- the reaction TaF5* → TaF4* + F* on Si-terminated TaSi2(10-12) precovered with 11.8 Si per nm², 1.53 nm² cell: RPBE//rev-vdW-DF2 E_TS − E_IS, with the adsorbed reactant as initial state 0.30 eV, TS energy vs. gas-phase reactant 0.08 eV, transition-state destabilization relative to the clean surface, both energies referenced to the gas (positive = less stable) -0.62 eV
- reaction Al(hfac)(CH3)2* → Al(hfac)(CH3)* + CH3* on Rh(100), hfac: hexafluoroacetylacetonate: rev-vdW-DF2 (remark: this method missed its lab check) E_TS − E_IS, with the adsorbed reactant as initial state 0.06 eV, TS energy vs. gas-phase reactant -2.69 eV
- the reaction Al(CH3)ClF* → Al(CH3)F* + Cl* on Al/Ru-terminated RuAl(110): optB88-vdW//rev-vdW-DF2 (remark: the same calculation in rev-vdW-DF2 missed its lab check; the top lies below the separated reactants or products) E_TS − E_IS, with the adsorbed reactant as initial state 0.13 eV, TS energy vs. gas-phase reactant -1.83 eV
- *CH3CHCH2N(CH3)CH3 → *CH3CHCHN(CH3)CH3 + *H on Ni2Al3(10-11) (Al-terminated): RPBE//rev-vdW-DF2 E_TS − E_IS, with the adsorbed reactant as initial state 1.13 eV
- the reaction Nb(CH3)3Cl2* → Nb(CH3)2Cl2* + CH3* on Si-terminated NbSi2(10-12) precovered with 9.8 H per nm², 1.53 nm² cell: r2SCAN+rVV10//rev-vdW-DF2 (remark: the same calculation in rev-vdW-DF2 missed its lab check on clean surfaces' barriers; the layer rearranges into a higher form than its reference, and a lower one may exist) E_TS − E_IS, with the adsorbed reactant as initial state 0.08 eV, TS energy vs. gas-phase reactant -0.65 eV, transition-state destabilization relative to the clean surface, both energies referenced to the gas (positive = less stable) 0.85 eV
- bond cleavage in adsorbed MoO2Br2 yielding MoO2Br* + Br* on the Mo/Si termination of tetragonal MoSi2(110): rev-vdW-DF2 (remark: this method missed its lab check; it probably has a faster way to split) E_TS − E_IS, with the adsorbed reactant as initial state 0.20 eV, TS energy vs. gas-phase reactant -3.77 eV
- Ru(acac)2(CO)2* ⟶ Ru(CH3C(O)CHC(CH2)O)(acac)(CO)2* + H* over Ru(0001) at a precoverage of 5.0 O nm⁻², 1.59 nm² cell, acac: acetylacetonate: r2SCAN+rVV10//rev-vdW-DF2 (remark: the same calculation in rev-vdW-DF2 missed its lab check on clean surfaces' barriers) E_TS − E_IS, with the adsorbed reactant as initial state 0.05 eV, transition-state destabilization relative to the clean surface, both energies referenced to the gas (positive = less stable) 0.40 eV
- *CH3CH(CH3)NCHCNCH(CH3)CH3 → *CH3CH(CH3)NCHCNC(CH3)CH3 + *H on the Co/Si-terminated CoSi2(110) facet: r2SCAN+rVV10//rev-vdW-DF2 (remark: the same calculation in rev-vdW-DF2 missed its lab check) E_TS − E_IS, with the adsorbed reactant as initial state 1.07 eV
- reaction Ni(dmap)2* → Ni(CH3N(CH3)CH2C(CH3)O)(dmap)* + H* on Al/Ni-terminated NiAl(110) precovered with 1.2 dmap per nm², 1.64 nm² cell, dmap: 1-dimethylamino-2-propoxide: RPBE//rev-vdW-DF2 (remark: the layer has a lower arrangement that the search missed; the search may have missed a lower arrangement of the layer; the reactant is unbound in this method, so this means little) E_TS − E_IS, with the adsorbed reactant as initial state 1.52 eV
- CH3OH* → CH2OH* + H* step on the (001) face of Al/Cu-terminated η2-CuAl, indexed with b < c < a: RPBE//rev-vdW-DF2 E_TS − E_IS, with the adsorbed reactant as initial state 1.64 eV, TS energy vs. gas-phase reactant 1.19 eV
- surface reaction CH3OH_ads → CH3_ads + OH_ads on Ir(211) with a F precoverage of 12.8 × 10¹⁴ atoms/cm², A = 1.09 nm²: rev-vdW-DF2 (remark: this method missed its lab check on clean surfaces' barriers; the barrier may be far too high, as the path may not begin at the reactant's lowest pose) E_TS − E_IS, with the adsorbed reactant as initial state 1.87 eV, transition-state destabilization relative to the clean surface, both energies referenced to the gas (positive = less stable) -0.34 eV
- the reaction Si3H8* → SiH3SiHSiH3* + H* on Ni/Si-terminated NiSi(111) precovered with 2.6 PF3 per nm², 1.16 nm² cell: r2SCAN+rVV10//rev-vdW-DF2 (remark: the same calculation in rev-vdW-DF2 missed its lab check on clean surfaces' barriers; an adsorbed state may be short-lived) E_TS − E_IS, with the adsorbed reactant as initial state 0.12 eV
- the reaction Sc(Me-amd)Cp2* → ScCp2* + Me-amd* on Al/Sc-terminated Al3Sc(111) precovered with 2.0 Me-amd per nm², 2.03 nm² cell, Me-amd: N,N'-dimethylacetamidinate: rev-vdW-DF2 (remark: this method missed its lab check on clean surfaces' barriers) E_TS − E_IS, with the adsorbed reactant as initial state 2.55 eV, TS energy vs. gas-phase reactant 1.71 eV
- the reaction Mo(cyclo[CCHCHCHCH])* → Mo* + cyclo[CCHCHCHCH]* on Mo/N-terminated β-Mo2N(001): rev-vdW-DF2 (remark: this method missed its lab check; DFT didn't follow the whole path) E_TS − E_IS, with the adsorbed reactant as initial state 1.57 eV
- decomposition of surface-bound SiH3Cl to surface-bound SiH3 and Cl on Si-terminated IrSi(011) (b < a < c) bearing an F precoverage of 5.1 per nm², A = 1.57 nm²: RPBE//rev-vdW-DF2 (remark: it may split as it lands; the reactant is unbound in this method, so this means little) E_TS − E_IS, with the adsorbed reactant as initial state 2.05 eV
- conversion of adsorbed Mo((CH3)3CN)2(N(CH3)2)2 into Mo(CH3C(CH2)(CH3)N)((CH3)3CN)(N(CH3)2)2 and an H atom, both adsorbed, on molybdenum (110) precovered by 14.3 Al atoms per square nanometre, A = 1.75 nm²: r2SCAN+rVV10//rev-vdW-DF2 (remark: the same calculation in rev-vdW-DF2 missed its lab check on clean surfaces' barriers) E_TS − E_IS, with the adsorbed reactant as initial state 1.19 eV, TS energy vs. gas-phase reactant -1.36 eV, transition-state destabilization relative to the clean surface, both energies referenced to the gas (positive = less stable) 3.11 eV
- reaction AlH(N(CH3)3)* → AlH* + N(CH3)3* on Al/Cu-terminated θ-CuAl2(101): r2SCAN+rVV10//rev-vdW-DF2 (remark: the same calculation in rev-vdW-DF2 missed its lab check) E_TS − E_IS, with the adsorbed reactant as initial state 0.91 eV
- the reaction SiF2N(CH3)2* → N(CH3)2* + SiF2* on Si/Ti-terminated C54-TiSi2(131) (axes a < b < c): optB88-vdW//rev-vdW-DF2 (remark: the same calculation in rev-vdW-DF2 missed its lab check) E_TS − E_IS, with the adsorbed reactant as initial state 0.51 eV
- Ni(CH2CHCH2)2* → Ni(CH2CHCH2)* + CH2CHCH2* on H-precovered, Si-terminated NiSi2(111) (7.8 H/nm²), A = 1.15 nm²: optB88-vdW//rev-vdW-DF2 (remark: the same calculation in rev-vdW-DF2 missed its lab check on clean surfaces' barriers; the layer rearranges into a higher form than its reference, and a lower one may exist) E_TS − E_IS, with the adsorbed reactant as initial state 0.37 eV
- reaction Hf(N(CH3)2)3(NH)* → Hf(N(CH3)2)2(NH)* + N(CH3)2* on Hf/N-terminated HfN(100): optB88-vdW//rev-vdW-DF2 (remark: the same calculation in rev-vdW-DF2 missed its lab check) E_TS − E_IS, with the adsorbed reactant as initial state 1.00 eV
- elementary step Co(CO)4* → Co(CO)3* + CO* over the Co/Si termination of CoSi(100) after deposition of 20.5 Co atoms per nm², A = 1.17 nm²: rev-vdW-DF2 (remark: this method missed its lab check on clean surfaces' barriers; an adsorbed state may be short-lived; it may split as it lands) E_TS − E_IS, with the adsorbed reactant as initial state 0.03 eV
- the reaction CuO(cod)* → CuO* + cod* on Cu(111), cod: 1,5-cyclooctadiene: rev-vdW-DF2 (remark: this method missed its lab check; the saddle has no imaginary mode on a rigid slab) E_TS − E_IS, with the adsorbed reactant as initial state 1.14 eV
- Al(CH3)2ClI* dissociation to Al(CH3)2Cl* + I* on the (110) face of Al-terminated D0₂₃ (ZrAl3-type) ZrAl3: rev-vdW-DF2 (remark: this method missed its lab check; the saddle is mainly another motion than the bond's breaking) E_TS − E_IS, with the adsorbed reactant as initial state 0.37 eV
- the reaction SiCl3F* → SiCl3* + F* on Si-terminated ZrSi2(021) (axes c < a < b): r2SCAN+rVV10//rev-vdW-DF2 (remark: the same calculation in rev-vdW-DF2 missed its lab check; a lower path, on which other bonds change too, may exist; DFT didn't follow the whole path) E_TS − E_IS, with the adsorbed reactant as initial state 0.80 eV, TS energy vs. gas-phase reactant 0.43 eV